Simulation summary

Formula & Symmetry & Functional & Result \\
\hline
Mn₂₃C₆ & Fm3̄m & r²SCAN & Mn 3d electron count per atom (filled states) 5.7; normalized first moment of the occupied Mn 3d projected density of states about EF -2.76 eV; C 2p electron count per atom (filled states) 3.5; normalized first moment of the occupied C 2p projected density of states about EF -5.39 eV \\
AlAcSeO₆ & P312 & r²SCAN & Se 4p electron count per atom (filled states) 1.5; barycentre of the filled part of the Se 4p band referenced to the valence band edge Ev -5.88 eV; O 2p electron count per atom (filled states) 4.9; barycentre of the filled part of the O 2p band referenced to the valence band edge Ev -2.16 eV \\
BiPd2Se3 & P-3m1 & r²SCAN & Bi 6s electron count per atom (filled states) 1.9; normalized first moment of the occupied Bi 6s projected density of states about EF -10.87 eV; Bi 6p electron count per atom (filled states) 2.6; normalized first moment of the occupied Bi 6p projected density of states about EF -3.35 eV; Pd 4d electron count per atom (filled states) 9.0; normalized first moment of the occupied Pd 4d projected density of states about EF -3.34 eV \\
BaCu2Ge2O7 & Pnma & r2SCAN+U & Ba 5p electron count per atom (filled states) 5.9; barycentre of the filled part of the Ba 5p band referenced to the valence band edge Ev -10.73 eV; Cu 3d electron count per atom (filled states) 9.2; barycentre of the filled part of the Cu 3d band referenced to the valence band edge Ev -3.27 eV; Ge 4s electron count per atom (filled states) 0.5; barycentre of the filled part of the Ge 4s band referenced to the valence band edge Ev -7.30 eV \\
TcCa₂NaH₆ & Fm3̄m & r²SCAN & Tc 4d electron count per atom (filled states) 6.8; barycentre of the filled part of the Tc 4d band referenced to the valence band edge Ev -0.99 eV; H 1s electron count per atom (filled states) 1.4; barycentre of the filled part of the H 1s band referenced to the valence band edge Ev -3.95 eV \\
ZnReTi₂ & P4/mmm & r²SCAN & Ti 3d electron count per atom (filled states) 3.0; normalized first moment of the occupied Ti 3d projected density of states about EF -1.86 eV; Re 5d electron count per atom (filled states) 6.2; normalized first moment of the occupied Re 5d projected density of states about EF -2.37 eV; Zn 3d electron count per atom (filled states) 9.9; normalized first moment of the occupied Zn 3d projected density of states about EF -7.15 eV \\
V2Pt9Zn & P4/mmm & r²SCAN & V 3d electron count per atom (filled states) 3.7; normalized first moment of the occupied V 3d projected density of states about EF -2.37 eV; Pt 5d electron count per atom (filled states) 9.0; normalized first moment of the occupied Pt 5d projected density of states about EF -3.75 eV; Zn 3d electron count per atom (filled states) 10; normalized first moment of the occupied Zn 3d projected density of states about EF -7.20 eV \\
Al₅RhSc₆ & Cmmm & r²SCAN & Sc 3d electron count per atom (filled states) 1.9; normalized first moment of the occupied Sc 3d projected density of states about EF -2.10 eV; Rh 4d electron count per atom (filled states) 8.3; normalized first moment of the occupied Rh 4d projected density of states about EF -2.93 eV; Al 3p electron count per atom (filled states) 2.4; normalized first moment of the occupied Al 3p projected density of states about EF -2.76 eV \\